HSE06 predicts that rhombohedral RbTaF6 (rubidium tantalum fluoride) (R-3m) has a volume of 19 Å³ per atom.
r²SCAN0 gives monoclinic Al2Ge2TeSe (P2/m) (keeping the Al2Si2TeSe lattice) a computed smallest direct gap of 2.240 eV.
LDA predicts that trigonal TiSi3VC5 (P3m1) (keeping the TiSi3TaC5 lattice) has a magnetic moment of 0.0 μB per atom.
PBEsol gives tetragonal Ti2Ta2N3 (titanium tantalum nitride) (I4/mmm) (keeping the Ti2W2N3 lattice) a density of states within about 0.2 eV of the Fermi level of 0.467 states/eV per atom.
PET-MAD-S 1.6 (machine-learned potential) predicts that HgZn4S3Se2 (I-4m2) has a volume of 22 Å³ per atom.
PET-MAD-S 1.6 (machine-learned potential) predicts that Zr4MoN4 (I4/m) (-1.5% biaxial strain in the (001) plane) has a volume of 13 Å³ per atom.
PET-OMat-S (machine-learned potential) gives cubic LiVRuSi (lithium vanadium ruthenium silicide) (F-43m) (remark: without LO-TO splitting) a highest zone-center phonon of 489 cm⁻¹.
r²SCAN predicts that monoclinic Mg2Ta2O7 (magnesium tantalum oxide) (C2/m) (uniaxial [100] strain of -1.5%, laterally clamped) has a hole mass (harmonic mean over directions) of 1.550 m_e, a median energy of the optical transitions of 9.296 eV, an energy relative to the unstrained cell of 2.706 meV/atom and a uniaxial stress, positive in tension of -3.978 GPa.
LDA predicts that tetragonal W2Ir6SiGe3 (I4mm) has a computed band gap of 0.0 eV.
vdW-DF predicts that hexagonal CaLaPt2Ni6B2 (P6/mmm) has a density of states within about 0.4 eV of the Fermi level of 0.443 states/eV per atom.
HSE06 gives rhombohedral Na2LiCu3C6 (sodium lithium copper carbide) (R32) an onset of strong absorption (10 per μm) of 3.429 eV, a reflectance at 589 nm of 9.666 %, a refractive index at 589 nm of 1.902, an extinction coefficient at 589 nm of 0.000, a refractive index at 193 nm of 1.408 and an extinction coefficient at 193 nm of 0.884.
PBEsol gives hexagonal Sc-Ru-Ir-Al compound Sc3RuIr2Al3 (P-62m) ([0001] axis strained uniaxially by -1.2%) an energy relative to the unstrained cell of 0.841 meV/atom and a uniaxial stress, positive in tension of -1.417 GPa.
r²SCAN predicts that Cs2K2ZnBi2 (R-3m) has a volume of 49 Å³ per atom.
r²SCAN gives trigonal Hf3ZrBi2As2 (hafnium zirconium bismuth arsenide) (P3m1) a bulk modulus of 111 GPa.
r²SCAN+D3(BJ) gives PdHF6 (C2/m) (+1.5% biaxial strain in the (001) plane) (remark: doubtful) a lattice constant a of 5.021 Å and a lattice constant b of 8.316 Å.
PBEsol gives Rb2NaMnH6 (P-3m1) a volume of 17 Å³ per atom.
PBEsol gives trigonal Sb3GaN4 (P3m1) (keeping the In3GaN4 lattice) a density of states within about 0.2 eV of the Fermi level of 0.420 states/eV per atom.
r²SCAN gives Hf2MoIn (P4/mmm) a formation energy of -0.3 eV per atom.
PBEsol gives tetragonal VTaCoSi2 (vanadium tantalum cobalt silicide) (I-4m2) (keeping the ZrTaCoSi2 lattice) a magnetic moment of 0.7 μB per atom.
HSE06 predicts that hexagonal Nb-Co compound NbCo2 (P63/mmc) (uniaxial [0001] strain of -1.5%, laterally clamped) has a density of states within about 0.4 eV of the Fermi level of 0.456 states/eV per atom, a spin polarisation near the Fermi level of 5.26 % and a largest spin moment on one atom of 2.189 μB.
SevenNet-0 (machine-learned potential) gives rhombohedral La2PbHfO6 (lanthanum lead hafnium oxide) (R3) a formation energy of -3.0 eV per atom.
LAK gives tetragonal Rb2MoOCl5 (I4mm) (remark: doubtful: it includes the strain energy of another functional's geometry) a formation energy of -1.9 eV per atom.
TPSS gives orthorhombic IrB2 (iridium boride) (Pmmn) (under an applied pressure of 20 GPa) a volume of 9 Å³ per atom.
OFR2 gives Sc2Ti2Ni7Pd5 (I-42m) a computed band gap of 0.0 eV.
WC predicts that hexagonal Y5Ge3 (yttrium germanide) (P63/mcm) has a density of states within about 0.4 eV of the Fermi level of 0.648 states/eV per atom.
PBEsol predicts that HfIr6Sn (Amm2) has a density of states within about 0.4 eV of the Fermi level of 0.762 states/eV per atom and an energy relative to the P4/mmm order of 11.21 meV/atom.
SevenNet-0 (machine-learned potential) predicts that tetragonal Co2PtNiN (cobalt platinum nickel nitride) (P4/mmm) (under an applied pressure of 10 GPa) has a volume of 10 Å³ per atom.
HSE06 predicts that orthorhombic LaYbSe2S (Cmc21) ([010] axis strained uniaxially by +2.25%) has a lattice constant a of 3.967 Å, a lattice constant b of 13.18 Å, a lattice constant c of 9.924 Å, a density of 6.426 g/cm³, a mean distance to the nearest neighbour of 2.788 Å and a shortest distance from Se to its first shell of neighbours of 2.729 Å.
HSE06 gives rhombohedral Na2CrO4 (sodium chromium oxide) (R-3) a computed band gap of 4.4 eV.
G0W0+BSE gives trigonal LaHBrI (P-3m1) (keeping the YHBrI lattice) (remark: doubtful) a binding energy of the lowest direct exciton of 0.455 eV, an energy of the lowest bright exciton of 4.315 eV and a refractive index at 589 nm with excitons of 2.332.
HSE06 predicts that orthorhombic Cs2UO4 (cesium uranium oxide) (Cmmm) ([100] axis strained uniaxially by +1%) has a volume of 27 Å³ per atom.
PET-OMat-S (machine-learned potential) predicts that tetragonal ZrCoAs (zirconium cobalt arsenide) (P4/nmm) has an elastic constant C11 of 115.0 GPa, an elastic constant C12 of 130.6 GPa, an elastic constant C13 of 76.37 GPa, an elastic constant C33 of 236.8 GPa and an elastic constant C44 of 21.91 GPa.